Computed values

D019 WCo3 in P63/mmc was studied in HISS (remark: doubtful: the run may have ended in a false, metastable or unconverged electronic or spin state), where its electronic density of states near the Fermi level (within about 0.2 eV) equals 0.384 states/eV per atom, its spin polarization around the Fermi energy equals -19.39 % and its maximum spin magnetic moment on a single atom equals 2.150 μ_B.
Ti₃V₂N₄ in #12 (pressure: 8 GPa) was studied in HSE, where its electronic density of states near the Fermi level (within about 0.2 eV) equals 0.159 states/eV per atom.
1T-PdSe₂ in #164 was studied in r²SCAN, where its electronic density of states near the Fermi level (within about 0.2 eV) equals 0.372 states/eV per atom and its mean magnitude of the group velocity on the Fermi surface equals 4.970 10⁵ m/s.
Pd2GeSe6 in C2/m was studied in rev-vdW-DF2, where its electronic density of states near the Fermi level (within about 0.2 eV) equals 0.320 states/eV per atom.
Ni3In in P63/mmc (-1.6% uniaxial strain along [0001]) was studied in GGA-PBEsol, where its electronic density of states near the Fermi level (within about 0.2 eV) equals 1.083 states/eV per atom, its spin polarization around the Fermi energy equals -36.14 %, its maximum spin magnetic moment on a single atom equals 0.169 μ_B, its E(ε) − E(0) equals 2.228 meV/atom and its longitudinal stress in uniaxial tension (+) or compression (−) equals -3.945 GPa.
Within HSEsol, TaZn₃ in #139 is found to have an electronic density of states near the Fermi level (within about 0.2 eV) of 0.499 states/eV per atom.
Within GGA-PBEsol, Ca₂PdAu₃Al₂ in #156 is found to have an electronic density of states near the Fermi level (within about 0.2 eV) of 0.488 states/eV per atom, a Hill-averaged shear modulus G_H of 32.05 GPa, an E_VRH of 83.62 GPa, a single-crystal elastic constant C11 of 141.3 GPa, a single-crystal elastic constant C12 of 81.94 GPa and a single-crystal elastic constant C13 of 44.82 GPa.
MnFe8Pt in Cmmm was studied in r²SCAN, where its electronic density of states near the Fermi level (within about 0.2 eV) equals 0.557 states/eV per atom, its spin polarization around the Fermi energy equals -49.98 % and its maximum spin magnetic moment on a single atom equals 3.435 μ_B.
Within rMS-RPBEl, Pt₅NiPdSi₂ in #119 is found to have an electronic density of states near the Fermi level (within about 0.2 eV) of 0.673 states/eV per atom.
Fe₂PtAl₃ in #123 (+2% axial strain in the [100] direction) was studied in r2SCAN+rVV10, where its electronic density of states near the Fermi level (within about 0.2 eV) equals 0.527 states/eV per atom, its spin polarization around the Fermi energy equals -50.41 % and its maximum spin magnetic moment on a single atom equals 0.336 μ_B.
Within LDA (VWN), TiMnPt₂ in #123 (fixed ZrMnPt₂ cell) is found to have an electronic density of states near the Fermi level (within about 0.2 eV) of 0.727 states/eV per atom, a mean magnitude of the group velocity on the Fermi surface of 3.280 10⁵ m/s, a spin polarization around the Fermi energy of -65.96 % and a maximum spin magnetic moment on a single atom of 3.127 μ_B.
Within MVS, TiTaRe₃ in #42 is found to have an electronic density of states near the Fermi level (within about 0.2 eV) of 0.501 states/eV per atom.
Pd₂Au₂In₃Sn in #25 was studied in SOGGA, where its electronic density of states near the Fermi level (within about 0.2 eV) equals 0.333 states/eV per atom.
Within HISS, MoRu3Ni2 in Amm2 (-1% uniaxial strain along [100]) (remark: doubtful: the k-mesh, or the interpolation on it, may be too coarse) is found to have an electronic density of states near the Fermi level (within about 0.2 eV) of 0.658 states/eV per atom.
Y₃SiN in #221 was studied in r2SCAN+SOC (remark: doubtful), where its electronic density of states near the Fermi level (within about 0.2 eV) equals 0.531 states/eV per atom.
Within vdW-DF3-opt1, Nb₂V₂CN₃ in #65 is found to have an electronic density of states near the Fermi level (within about 0.2 eV) of 0.592 states/eV per atom.